- ZnTi4N2 (Cmcm), neutral interstitial O atom, 42-atom simulation cell: DFT-PBEsol density of states within about 0.4 eV of the Fermi level 0.457 states/eV per atom
- V2Ta3C5 (C2/m), P incorporated on the C sublattice (next to 3 Ta and 3 V), sublattice concentration 1/15: DFT-HSE06 density of states within about 0.4 eV of the Fermi level 0.223 states/eV per atom
- V5BGe3 (P63/mcm), C incorporated on the B sublattice, sublattice concentration 1/4: DFT (LDA) density of states within about 0.4 eV of the Fermi level 0.797 states/eV per atom
- Si8Ge5CSn2 (Pm): DFT-PBEsol density of states within about 0.4 eV of the Fermi level 0.140 states/eV per atom, energy of mixing from Si4C3Sn and Si4Ge3Sn in the R3m structure 107.1 meV/atom